First-principles data

According to Boltzmann equation in the hybrid HSE06, MnInO3 (space group P63cm) (remark: without scattering by spins) has a ratio of the lattice thermal conductivity in HSE06 at 300 K in the best direction to that in the worst of 1.44, a lattice thermal conductivity in HSE06 at 300 K in the worst direction of 4.55 W/(m K) and a mean lattice thermal conductivity at 300 K by the Boltzmann equation in HSE06 of 5.22 W/(m K). At the Boltzmann equation in the hybrid HSE06 level, Sr2GaN (space group Pnma) (remark: without scattering by electrons; metallic, and in good metals electrons carry most of the heat; the lattice part leaves out scattering by electrons, so may be too high) shows a ratio of the lattice thermal conductivity in HSE06 at 300 K in the best direction to that in the worst of 1.37, a lattice thermal conductivity in HSE06 at 300 K in the worst direction of 1.47 W/(m K) and a mean lattice thermal conductivity at 300 K by the Boltzmann equation in HSE06 of 1.65 W/(m K). At the Boltzmann equation in the hybrid HSE06 level, Cu3MgV4O14 (space group #1) (remark: without scattering by spins) shows a ratio of the lattice thermal conductivity in HSE06 at 300 K in the best direction to that in the worst of 2.34, a lattice thermal conductivity in HSE06 at 300 K in the worst direction of 1.08 W/(m K) and a mean lattice thermal conductivity at 300 K by the Boltzmann equation in HSE06 of 1.93 W/(m K). According to Boltzmann equation in the hybrid HSE06, VOF (space group #31) (remark: without scattering by spins) has a ratio of the lattice thermal conductivity in HSE06 at 300 K in the best direction to that in the worst of 1.62, a lattice thermal conductivity in HSE06 at 300 K in the worst direction of 8.96 W/(m K) and a mean lattice thermal conductivity at 300 K by the Boltzmann equation in HSE06 of 11.14 W/(m K).